Simulation summary

With DFT-r2SCAN, we obtain for CuGe4Se3Te2 (I4mm) (at 3 GPa) a density of states within about 0.2 eV of the Fermi level of 0.345 states/eV per atom. With PBEsol+SOC, we obtain for PdNi2Co2In (P3m1) a density of states within about 0.2 eV of the Fermi level of 0.991 states/eV per atom, a largest spin moment on one atom of 1.815 μB and a largest orbital moment on one atom, in size of 0.094 μB. With DFT-HSE06, we obtain for CaAu4In2Sn (R-3m) a density of states within about 0.2 eV of the Fermi level of 0.322 states/eV per atom. Calculations on monoclinic C1 Fe2 P2 Sr2 (C2/m) with DFT-PBEsol yield a density of states within about 0.2 eV of the Fermi level of 0.568 states/eV per atom. With optPBE-vdW, we obtain for orthorhombic Ag1 In1 Pd1 Pt1 (Pmmm) a density of states within about 0.2 eV of the Fermi level of 0.217 states/eV per atom. With DFT-PBEsol, we obtain for tetragonal B2 C1 Rh2 Y1 (I4/mmm) (at 5 GPa) a density of states within about 0.2 eV of the Fermi level of 0.333 states/eV per atom. With DFT-PBEsol, we obtain for monoclinic Ga1 Li2 Mn1 Se4 (P2/m) a density of states within about 0.2 eV of the Fermi level of 0.253 states/eV per atom, a spin polarisation near the Fermi level of 39.51 % and a largest spin moment on one atom of 3.409 μB. With r²SCAN+SOC, we obtain for rhombohedral Au2 Sb2 Sn1 (R-3m) (-1.5% biaxial strain in the (0001) plane) a density of states within about 0.2 eV of the Fermi level of 0.436 states/eV per atom. With DFT (LDA), we obtain for Sr2ZrTaO6 (Fm-3m) (-1.5% uniaxial strain along [110], other dimensions held) a density of states within about 0.2 eV of the Fermi level of 0.186 states/eV per atom. Calculations on hexagonal Ag3 Ni2 Y3 (P-62m) (-2% biaxial strain in the (0001) plane) with MS1 (remark: doubtful: the average over energy may be far from the value at the Fermi level itself, and can even change the other way) yield a density of states within about 0.2 eV of the Fermi level of 0.674 states/eV per atom. Calculations on cubic plutonium monotelluride (PuTe) (Pm-3m) with DFT (LDA) yield a density of states within about 0.2 eV of the Fermi level of 2.709 states/eV per atom, a mean Fermi velocity of 1.023 10⁵ m/s, a spin polarisation near the Fermi level of 89.16 %, a shear modulus (Hill average) of 40.99 GPa, a Young's modulus (Hill average) of 104.4 GPa and an elastic constant C11 of 124.5 GPa. Calculations on SrNiS2O (Cmcm) with rMS-RPBEl yield a density of states within about 0.2 eV of the Fermi level of 0.447 states/eV per atom. With rVV10, we obtain for rhombohedral S2 Se1 Y4 (R-3m) a density of states within about 0.2 eV of the Fermi level of 0.541 states/eV per atom, a shear modulus (Hill average) of 38.13 GPa, a Young's modulus (Hill average) of 97.47 GPa, an elastic constant C11 of 128.2 GPa, an elastic constant C12 of 30.92 GPa and an elastic constant C13 of 56.00 GPa. Calculations on tetragonal Co3 Ga1 (I4/mmm) with LDA+SOC yield a density of states within about 0.2 eV of the Fermi level of 1.600 states/eV per atom, a largest spin moment on one atom of 1.374 μB and a largest orbital moment on one atom, in size of 0.066 μB. With r²SCAN-L, we obtain for D023 Pd3In (remark: doubtful: the average over energy may be far from the value at the Fermi level itself, and can even change the other way) a density of states within about 0.2 eV of the Fermi level of 0.352 states/eV per atom. With AM05, we obtain for rock-salt CdTe (Fm-3m) (+0.75% biaxial strain in the (110) plane) a density of states within about 0.2 eV of the Fermi level of 0.482 states/eV per atom, a mean Fermi velocity of 5.853 10⁵ m/s, an energy relative to the unstrained cell of 0.698 meV/atom and a mean in-plane stress, positive in tension of 0.569 GPa. Calculations on L10 AuCu (-4.5% biaxial strain in the (100) plane) with DFT-r2SCAN yield a density of states within about 0.2 eV of the Fermi level of 0.249 states/eV per atom, a mean Fermi velocity of 12.29 10⁵ m/s and a mean in-plane stress, positive in tension of -3.174 GPa. Calculations on rocksalt cadmium oxide (+1.6% biaxial strain in the (001) plane) with optB88-vdW yield a density of states within about 0.2 eV of the Fermi level of 0.194 states/eV per atom and a mean Fermi velocity of 2.172 10⁵ m/s. Calculations on trigonal Hf2 Se3 Sn1 Te3 (P3m1) with DFT (LDA) (remark: doubtful: the average over energy may be far from the value at the Fermi level itself, and can even change the other way) yield a density of states within about 0.2 eV of the Fermi level of 0.237 states/eV per atom. With DFT-PBEsol, we obtain for B2 RhAl (Pm-3m) (-2% biaxial strain in the (110) plane) a density of states within about 0.2 eV of the Fermi level of 0.308 states/eV per atom, a mean Fermi velocity of 5.212 10⁵ m/s, an energy relative to the unstrained cell of 14.02 meV/atom and a mean in-plane stress, positive in tension of -8.767 GPa. Calculations on trigonal Ac1 Ag1 O6 Se1 (P312) with LAK yield a density of states within about 0.2 eV of the Fermi level of 0.881 states/eV per atom. With rVV10, we obtain for trigonal ordered HfS1.5Te0.5 (P3m1) a density of states within about 0.2 eV of the Fermi level of 0.254 states/eV per atom, a shear modulus (Hill average) of 21.96 GPa, a Young's modulus (Hill average) of 54.68 GPa, an elastic constant C11 of 111.1 GPa, an elastic constant C12 of 22.93 GPa and an elastic constant C13 of 11.92 GPa. Calculations on tetragonal Hf1 Si1 Ti1 (P4/nmm) with DFT (LDA) yield a density of states within about 0.2 eV of the Fermi level of 0.823 states/eV per atom. With TM, we obtain for La3Fe2O3P2 (I4/mmm) (+4.5% shear strain between [100] and [001]) a density of states within about 0.2 eV of the Fermi level of 0.370 states/eV per atom. With DFT-HSE06, we obtain for Pd6AuCu (P4/mmm) (-1.2% uniaxial strain along [001]) (remark: doubtful) a density of states within about 0.2 eV of the Fermi level of 0.753 states/eV per atom. With PBEsol+D3(BJ), we obtain for GaSe (P63/mmc) a density of states within about 0.2 eV of the Fermi level of 0.387 states/eV per atom, a mean Fermi velocity of 6.797 10⁵ m/s and an energy relative to the I4/mmm structure of 142.1 meV/atom. With DFT-PBEsol, we obtain for WPd2Pt (I4/mmm) (+1.5% biaxial strain in the (001) plane) a density of states within about 0.2 eV of the Fermi level of 0.641 states/eV per atom, a mean Fermi velocity of 4.325 10⁵ m/s, an energy relative to the unstrained cell of 8.136 meV/atom and a mean in-plane stress, positive in tension of 5.599 GPa. Calculations on tetragonal Ga2 In1 (I4/mmm) (+2% uniaxial strain along [100]) with HSEsol (remark: doubtful: the k-mesh, or the interpolation on it, may be too coarse) yield a density of states within about 0.2 eV of the Fermi level of 0.307 states/eV per atom and a mean Fermi velocity of 13.40 10⁵ m/s. Calculations on hexagonal Au1 Ba1 P1 (P-6m2) (+1.5% uniaxial strain along [0001], other dimensions held) with DFT-PBEsol yield a density of states within about 0.2 eV of the Fermi level of 0.188 states/eV per atom, an energy relative to the unstrained cell of 1.610 meV/atom and a uniaxial stress, positive in tension of 1.350 GPa. Calculations on TiMoSe4 (Cmm2) (on the lattice of WMoSe4) with rev-vdW-DF2 yield a density of states within about 0.2 eV of the Fermi level of 0.630 states/eV per atom. Calculations on Sr2RhFeSi2 (P-4m2) with DFT-PBEsol yield a density of states within about 0.2 eV of the Fermi level of 0.740 states/eV per atom. With rSCAN, we obtain for trigonal Ni2 P2 Ta1 (P-3m1) a density of states within about 0.2 eV of the Fermi level of 0.514 states/eV per atom.